In4Se3S in P63mc; r²SCAN+rVV10; magnetization M: 0.00 μB per atom
BCo3O5 in Pbam, no. 55; r²SCANh; magnetization M: 0.33 μB per atom
Ba4Fe2O11Y2 in Pmc21, no. 26; r²SCAN+U; magnetization M: 0.00 μB per atom
Hg4Te5Zn in R3m, no. 160; r²SCAN+rVV10; magnetization M: 0.00 μB per atom
SrMg2P2 in P-3m1; r²SCAN+rVV10; magnetization M: 0.00 μB per atom
CdEr4S2 in Cmcm, no. 63; DFT (r2SCAN) (remark: 4f moments left out); magnetization M: 0.00 μB per atom
BeCu2GeTe4 in I-4, no. 82; hybrid DFT (HSE06); magnetization M: 0.00 μB per atom
Heusler GeMnRh2 in Fm-3m, no. 225; DFT (r2SCAN); magnetization M: 1.25 μB per atom [lab value: saturation moment per atom 1.07 μB (L21, spontaneous magnetisation at 4.2 or 5 K)]
La4O9Zn3 in Pnma, no. 62; r²SCAN0; magnetization M: 0.00 μB per atom
Sc2InAl in Fm-3m; DFT (r2SCAN); magnetization M: 0.00 μB per atom
Bi2Li2Sr in P4/nmm, no. 129; DFT (r2SCAN); magnetization M: 0.00 μB per atom
BaCu in Cmcm, no. 63; rev-vdW-DF2; magnetization M: 0.00 μB per atom